DFT results

## LiZn₂GaS₄ (lithium zinc gallium sulfide) in I4̄2m, pressure: 5 GPa
PBEsol results
static εr: 8

## K₃La₃S₃Te₂Se in Cm
r2SCAN results
static εr: 12

## HP-Bi₂O₃, biaxial ε∥ = +1.6%, (0001) plane
r2SCAN results
static εr: 37
measured: unstrained Bi2O3 (P21/c): static permittivity = 18.2 (298 K, at 2 MHz)

## Li4CuNBrCl in Imm2
r2SCAN results
static εr: 9